Calculated properties

Within MS2, SbGaBr₆ in R3̄ is found to have an effective mass of electrons of 0.96 m₀.
C₁₆H₈F₆O₆S₂ in P1̄ was studied in N12 (remark: doubtful), where its effective mass of electrons equals 3.49 m₀.
Within rev-vdW-DF2, GeIBr₂ in C2/m (3 GPa) is found to have an effective mass of electrons of 0.58 m₀.
Within DFT-PBEsol, Lu₂Cu₂SrPbS₆ in Amm2 ([100] axis strained uniaxially by +0.75%) is found to have an effective mass of electrons of 0.62 m₀.
NaCN in R3m was studied in DFT-PBEsol, where its effective mass of electrons equals 1.03 m₀.
Within PBEsol+D3(BJ), LaSO in Cmce (-1.2% biaxial strain parallel to (010)) is found to have an effective mass of electrons of 0.61 m₀.
Within r2SCAN+rVV10, SiH₃BrClF in Pnma is found to have an effective mass of electrons of 3.36 m₀.
C12H16NiO2Se8 in P-1 (on the lattice of C12H16NiO2S8) was studied in HSE06+D3(BJ), where its effective mass of electrons equals 1.87 m₀.
Within DFT-PBEsol, BaAgAsS4 in I-4 (remark: doubtful: it relaxed to a cell whose proportions differ from the given one's by over 8%) is found to have an effective mass of electrons of 0.57 m₀.
Kr in P6₃/mmc was studied in rVV10, where its effective mass of electrons equals 0.43 m₀. In the lab, Kr (solid, Fm-3m) shows an electron mass of 0.5 m_e (from Wannier series of methyl iodide impurity, impurity absorption spectra).
Within GLLB-SC, CsKI₂O₆ in Pm (+1.5% biaxial strain parallel to (001)) is found to have an effective mass of electrons of 0.65 m₀.
KLaZrSnO₆ in I4̄ (+2% equibiaxial strain in (110), other strain components zero) was studied in DFT-PBEsol (remark: doubtful), where its effective mass of electrons equals 0.65 m₀.
Within DFT-PBEsol, Be₂Zn₃S₃Te₂ in R3m (strained +1.8% in shear between [0001] and [11̄00]) is found to have an effective mass of electrons of 0.20 m₀.
BaGa2P2O7 in R32 (on the lattice of BaGa2B2O7) was studied in LAK (remark: doubtful: a control may not isolate what it is meant to, or may not be quite as described), where its effective mass of electrons equals 1.61 m₀.
K₂InSbI₆ in R3 was studied in DFT-PBEsol, where its effective mass of electrons equals 0.18 m₀.
Within DFT (r2SCAN), MgCd₃Zn₂S₆ in P3m1 (-2% biaxial strain parallel to (112̄0)) is found to have an effective mass of electrons of 0.21 m₀.